Compound	System	Method	Remark	Result
4H-SiC	Cl_C–H_i pair, 4H polytype, charge 0, Cs symmetry, atom: the defect's H, with 1 Si as neighbours	r²SCAN	-	on-site force constant along the stiffest axis (all other atoms fixed) 18.1 eV/Å²; on-site IFC (intermediate axis, other atoms fixed) 7.10 eV/Å²; smallest eigenvalue of the on-site force-constant matrix with all other atoms held fixed 7.03 eV/Å²; decrease in harmonic zero-point energy on replacing hydrogen with deuterium 89 meV
monoclinic (P21/c) ZrO2 with Gd on 3.12% of the cation sites and Ta on 3.12% of the cation sites	stress-free, one quasi-random Zr30GdTaO64 cell	DFT-LDA	not checked against measurements	average ion-clamped dielectric constant ε_∞ 5.31
IrF6_ads + BH2_ads → IrF5_ads + BH2F_ads over Ir(211)	-	harmonic transition-state theory on RPBE//rev-vdW-DF2	a bond is so stretched that an adsorbate may be little more than its pieces; DFT didn't follow the whole path; further bonds break past the saddle	log10 of the site-normalized backward rate constant in s⁻¹ at unit coverages, 300 °C -0.6
single gas-phase pair of neutral K and Os atoms	lowest electronic state found	scalar-relativistic r²SCAN	-	energy of the highest occupied orbital at an internuclear distance of 0.7 Å -3.90 eV; energy of the highest occupied orbital at an internuclear distance of 0.8 Å -5.27 eV; energy of the highest occupied orbital at an internuclear distance of 0.9 Å -5.92 eV; energy of the highest occupied orbital at an internuclear distance of 1 Å -5.24 eV; energy of the highest occupied orbital at an internuclear distance of 1.1 Å -4.87 eV; energy of the highest occupied orbital at an internuclear distance of 1.2 Å -4.68 eV
BI on the (110) surface of molybdenum	-	optB88-vdW//rev-vdW-DF2	the same calculation in rev-vdW-DF2 missed its lab check; some starts fell apart, so it may be short-lived	formation energy relative to BH3(g), HI(g) and H2(g) -2.53 eV
gas-phase dissociation CF3COMe⁺ → CF3CO + CH3⁺	parent molecule: 1,1,1-trifluoroacetone	ωB97M-V//ωB97X-D3(BJ)	not checked against measurements	E_diss at 0 K 3.13 eV
gas-phase reaction B(OtBu)3 + HF → BF(OtBu)2 + tBuOH	-	ωB97M(2)//PBE0-D3(BJ)	not checked against measurements	enthalpy of reaction at 298 K -18.0 kJ/mol
HNMe2 adsorbed on α-cristobalite SiO2(101) with 2.4 OSiMe3 and 2.4 OH per nm²	coverage 0.61 per nm², intact	HSE06-D3//r²SCAN+rVV10	not checked against measurements; distant slab atoms move, so it may depend on the cell's size; one of several forms of this termination	E_ads (negative for stable adsorption) -0.66 eV
polar orthorhombic (Pca21) ZrO2 with Mg on 3.12% of the cation sites and compensating vacancies on 1.56% of the O sites	(111) film at +2% biaxial strain, one quasi-random Zr31MgO63 cell, uniform polarization reversal with oxygen crossing the cation planes, through Pbcm	HSE06 on r²SCAN+rVV10 geometries	not checked against measurements	ferroelectric switching barrier 166.8 meV per formula unit
Ti_3 on graphene	lowest heaped or upright form	r²SCAN+rVV10	-	min. d(Ti–Ti), intracluster 2.44 angstrom; shortest adsorbate–C(surface) distance 2.30 angstrom; Q_Bader of the cluster 1.50 e; total Hirshfeld spin moment of the cluster 4.6 μ_B; adhesion energy from a single-point free-cluster reference at the supported geometry (positive if bound) 3.44 eV
H-covered In0.5Ga0.5P(001)-2×2	band of the P-P stretch of PH2 bonded to P (mixed with the motion of the slab's own bonds; one mode per cell) at the reacting site after the step PH3(g) + H* → PH2* + H2(g) (at a surface P atom; with one H on each dimer), 1.3 nm² cell	rev-vdW-DF2	the product may have lower forms	wave number (harmonic) 446 1/cm
Σ5 (310)[001] symmetric tilt grain boundary in fluorite NiSi2	-	r²SCAN	not checked against measurements	grain boundary energy 0.841 J/m2; areal excess volume 0.36 angstrom